1. Sn2Pt3Se10 [P-3m1], on the lattice of Ti2Pt3Se10: PBE+D3(BJ) mean distance to the nearest neighbour 2.572 Å, mean distance from the Sn site to its 6 nearest neighbours 2.685 Å
2. PbHgSe2, sheet, under an in-plane biaxial strain of -1.5%: DFT (r2SCAN) mean distance to the nearest neighbour 2.694 Å, height between the outermost atoms 5.265 Å, shortest distance from Hg to its first shell of neighbours 2.558 Å, longest distance from Hg to its first shell of neighbours 2.558 Å